Computed values

At the r2SCAN level, the (100) surface of Ag2SbBS4 (Pmn21) (ending in half a plane of Ag over S, SbBS2, S, 2 Ag and S, from the bulk band edges) shows an E_vac − E_VBM of 6.0 eV. At the HSE06 level, the (100) surface of K2MoO3S (C2/m) (ending in K over O, from the bulk band edges) shows an E_vac − E_VBM of 4.7 eV.